First-principles data

Formula & Symmetry & Method & Remark & Net moment [μB per atom] \\
\hline
Mn2ZnP2 & P42/nmc & r2SCAN meta-GGA & - & 0.0 \\
Li2AlMoO4 & P4122 & r2SCAN+U & - & 0.0 \\
guyanaite (CrO(OH)) & Pmn2_1 & r2SCAN+U & - & 0.0 \\
CuAlGeSe4 & I-4 & r2SCAN+rVV10 & - & 0.0 \\
RbAgCdTe2 & I-4m2 & r2SCAN meta-GGA & - & 0.0 \\
RhPb & P6/mmm & DFT (PBE) & - & 0.0 \\
Zr2CI2 & P-3m1 & r2SCAN+rVV10 & - & 0.0 \\
Ca2TiSiO6 & I4/m & HSE06 hybrid DFT & - & 0.0 \\
Cs3LiAu4 & I-43m & DFT (PBE) & - & 0.0 \\
Ba3Ni2O4(PO4)2 & C2/m & PBE0 & - & 0.0 \\
AgNiRuO4 & P2/m & r2SCAN+U & - & 0.1 \\
Cs2CuO2 & P42/mbc & r2SCAN+rVV10 & - & 0.0 \\
Nd3Ni2CuGa3 & P-62m & DFT (PBE) & 4f moments left out & 0.0 \\
BaHg2In & Fm-3m & r2SCAN meta-GGA & - & 0.0 \\
Tl4SnSe2S2 & Cc & r2SCAN+rVV10 & - & 0.0 \\
NaMg2NiH5 & I4/mcm & r2SCAN meta-GGA & - & 0.0 \\
OsBe4B & R3m & r2SCAN meta-GGA & - & 0.0 \\
LiCrTi2O6 & I4_1/amd & r2SCAN meta-GGA & - & 0.0 \\
MnUF7 & Imma & r2SCAN+U & - & 0.7 \\
CuRhF6 & R-3 & HSE06 hybrid DFT & - & 0.2 \\
LaCuSi & P6_3/mmc & r2SCAN meta-GGA & - & 0.0 \\
Mn2O3 & C2/c & r2SCAN+U & - & 1.6 \\
α-B2O3 & - & r2SCAN meta-GGA & - & 0.0 \\
Rb3IrO4 & Pmn2_1 & DFT (PBE) & - & 0.0 \\
MoFeP2 & P6_3/mmc & r2SCAN meta-GGA & - & 0.0 \\
Ca4Pd5Au3 & P2/m & r2SCAN meta-GGA & - & 0.0 \\
Re2BeSi3 & I4/mmm & r2SCAN meta-GGA & - & 0.0 \\
SbTeI & C2/m & rev-vdW-DF2 & - & 0.0 \\
YRuCdH6 & R3m & r2SCAN meta-GGA & - & 0.0 \\
Ta2Be2B2H & P-6m2 & r2SCAN meta-GGA & - & 0.0 \\
Na4AsI & P4/mmm & r2SCAN+rVV10 & - & 0.0 \\
MgZrAu2 & Fm-3m & DFT (PBE) & - & 0.0 \\